Calculated properties

- HfCoNi3Ga3 (space group #24): DFT (r2SCAN) power reflection coefficient at 589 nm 45.57 %, RI at 589 nm 3.173, extinction coefficient k at 589 nm 2.430, RI at 193 nm 1.702, extinction coefficient k at 193 nm 2.333
- Li2O (space group #225), hydrogen substituting for oxygen (H_O), substitution level 1/16: DFT-LDA (remark: doubtful: the moment doesn't fit the electron count, so bands are partly filled on this k-mesh) cell spin magnetic moment 0.731 Bohr magnetons, largest atomic spin magnetic moment 0.009 Bohr magnetons
- Au4Zn (space group R-3m), (10-11) surface, 7.5 Å film: hybrid DFT (HSE06) theoretical band-gap energy 0.00 eV
- TiPtGa (space group #194): hybrid DFT (HSE06) (remark: doubtful: it includes the strain energy of another functional's geometry) ΔHf -0.94 eV per atom
- Y3GeC (space group #63), (1 0 0) surface, d_slab = 3.7 Å: DFT (PBEsol) (remark: doubtful: the cells may differ in a second way, such as a distortion that only some of them made, so their differences needn't come from the stated change) surface energy γ 1.11 J/m^2
- La3ScSn12 (space group #123): DFT (r2SCAN) density of states N(E) averaged over approximately EF ± 0.4 eV 0.531 states/eV per atom
- BaCa2RuFe2O9 (space group #156): OFR2 density of states N(E) averaged over approximately EF ± 0.4 eV 0.360 states/eV per atom, spin polarization near the Fermi level 18.08 %, largest atomic spin magnetic moment 3.099 Bohr magnetons
- Cd2P2O7 (space group #2), neutral vacancy on the oxygen sublattice (V_O) (site 5 of 7), vs. pure elements, 44 atoms/cell: r2SCAN+D3(BJ)-ATM E_form 4.59 eV
- Li3AgCd2Ge2Se6Te2 (space group #1): hybrid DFT (HSE06) ΔHf -0.69 eV per atom
- Au3Ag7Ga (space group #143), nickel substituting for silver (Ni_Ag) (next to 7 Ag, 2 Au and 2 Ga), substitution level 1/21: DFT (PBEsol) density of states N(E) averaged over approximately EF ± 0.4 eV 0.302 states/eV per atom
- YNiSiN (space group P4/nmm): DFT (r2SCAN) cell volume per atom 13.5 Å3/atom
- Sb3SeS2 (space group #1): PET-MAD-S 1.6 (machine-learned potential) (remark: doubtful: it includes the strain energy of another functional's geometry) ΔHf -0.09 eV per atom
- BaAl2Ge2 (space group #139): vdW-DF2 density of states N(E) averaged over approximately EF ± 0.2 eV 0.203 states/eV per atom
- Mg5Zn4 (space group I4/mmm): HSEsol theoretical band-gap energy 0.00 eV
- TiRhAs (space group #189), (10-10) surface, d_slab = 5.6 Å: DFT (r2SCAN) surface energy γ 1.96 J/m^2
- CaHgI2 (space group #166), (11-20) surface, d_slab = 19.7 Å: HSEsol theoretical Eg (direct) 3.868 eV
- H2Cu3O2F4 (space group #14), neutral vacancy on the oxygen sublattice (V_O), 44-atom simulation cell: hybrid DFT (HSE06) (remark: not the ground state; doubtful) theoretical widest DOS gap near the Fermi level EF 0.681 eV
- CoCu3In6 (space group P3m1), (11-20) surface, 6.7 Å film: r2SCAN+rVV10 (remark: doubtful: it includes the strain energy of another functional's geometry) surface energy γ 1.02 J/m^2
- Sc2SbAsO6 (space group #6): DFT (r2SCAN) cell volume per atom 14.7 Å3/atom
- FeCo6Ni2 (space group #71): PBEsol+DMFT largest local d moment surviving at long times in the paramagnet 1.961 Bohr magnetons, maximum instantaneous local moment of a d shell 2.468 Bohr magnetons
- Co3Pt2Ni3 (space group P-4m2): MGGAC density of states N(E) averaged over approximately EF ± 0.4 eV 0.695 states/eV per atom, spin polarization near the Fermi level -60.98 %, largest atomic spin magnetic moment 2.137 Bohr magnetons
- Mn2Fe2PdNi5 (space group #47): BEEF-vdW (remark: doubtful: the cell and its end members may not have kept one structure) energy of mixing ΔE_mix (reference states: Fe4PdNi5 and Mn4PdNi5, both in space group Pmmm) 16.67 meV/atom
- WRh (space group #51), (1 0 0) surface, d_slab = 11.0 Å: rev-vdW-DF2 (remark: doubtful: it includes the strain energy of another functional's geometry) surface energy γ 2.91 J/m^2
- NiCuAl2 (space group Fm-3m), (110) surface, 10.3 Å film: HISS (remark: doubtful) work function φ 4.79 eV
- In3GaTeSeS2 (space group Pm): DFT-LDA ΔHf -0.47 eV per atom
- SrO6Cl2 (space group #43), sulfur substituting for chlorine (S_Cl), substitution level 1/8: MACE-MPA-0 (machine-learned potential) substitution energy -3.95 eV
- Cs2WBr6 (space group #225): PET-OMat-S (machine-learned potential) ΔHf -1.26 eV per atom [experimental value: formation enthalpy -1132 kJ/mol (single crystal, 298 K)]
- In5P4As (space group #82), neutral vacancy on the indium sublattice (V_In) (next to 1 As and 3 P), 30-atom simulation cell: PBEsol+SOC (remark: doubtful: the moment doesn't fit the electron count, so bands are partly filled on this k-mesh) cell spin magnetic moment 1.742 Bohr magnetons, largest atomic spin magnetic moment 0.232 Bohr magnetons, magnitude of the largest atomic orbital magnetic moment 0.001 Bohr magnetons
- HgZn3Te4 (space group #8): PBEsol+D3(BJ) (remark: doubtful: it includes the strain energy of another functional's geometry) ΔHf -0.09 eV per atom
- LiYS2 (space group #141), (1 0 0) surface, d_slab = 10.8 Å: HISS valence band maximum below the vacuum level 6.33 eV
- Ru5Al6 (space group C2/m): BEEF-vdW density of states N(E) averaged over approximately EF ± 0.4 eV 0.767 states/eV per atom
- BaAg12 (space group C2/m): hybrid DFT (HSE06) (remark: doubtful) density of states N(E) averaged over approximately EF ± 0.4 eV 0.234 states/eV per atom